Simulation summary

formula	case	method	remark	segregation energy ΔE_seg from a bulk Ru substitutional site (negative if bound) [eV]
As at the Σ7 (21-30)[0001] symmetric tilt grain boundary in hcp Ru	substituting for Ru 2.3 Å from the boundary plane, one solute atom per 0.61 nm²	r2SCAN meta-GGA	this method missed its lab check	-0.91